First-principles data

Task: estimate the vdW-DF3-opt2 result for the (100) facet of perovskite rubidium copper trifluoride (I4/mcm, #140) (11.8 Å film).
Answer: electron work function 6.18 eV